DFT results

cubic NbRu3 in Pm-3m, using the NbNi3 cell parameters | HSE06 | lowest optical phonon at the zone centre (negative if imaginary): 210.6 cm⁻¹
trigonal La3SbBi2 in P-3m1 | HSE06 | formation energy: -1.38 eV/atom
orthorhombic Ga5AlN6 in Cmmm, (001) plane strained biaxially by -1% | r2SCAN | energy relative to the unstrained cell: 2.321 meV/atom | mean in-plane stress, positive in tension: -4.138 GPa
trigonal GaAl2Sb3 in P3m1, P = 4 GPa | WC | computed band gap: 0.70 eV
tetragonal ordered CuIn0.5Ga0.5 in P4/mmm | MACE-MPA-0 (machine-learned potential) (remark: without LO-TO splitting) | highest zone-center phonon frequency: 144 cm-1
HfZr2PbO8 in I-42m | HSE06 (remark: doubtful: it includes the strain energy of another functional's geometry) | energy of mixing from Zr3PbO8 and Hf3PbO8 in the I-42m structure: -1.498 meV/atom
cubic InNbO4 in F-43m | r²SCAN+D3(BJ)-ATM | computed band gap: 5.03 eV
hexagonal La2Cu2I in P-6m2 | SCAN | volume: 27.3 Å³/atom
triclinic ordered Al0.5Ga1.5Se3 in P1, using the AlGa3S6 cell parameters | B3LYP | lowest optical phonon at the zone centre (negative if imaginary): 54.89 cm⁻¹
HfGeO4 in C2221 | HSE06 | computed band gap: 6.21 eV
trigonal FeCu3Si6N6 in P-31m | r²SCAN-L | volume: 19.8 Å³/atom
orthorhombic Li2SiS3 in Cmc21, P = 2 GPa | PET-OMAD-S+D3(BJ) (machine-learned potential) | volume: 17.6 Å³/atom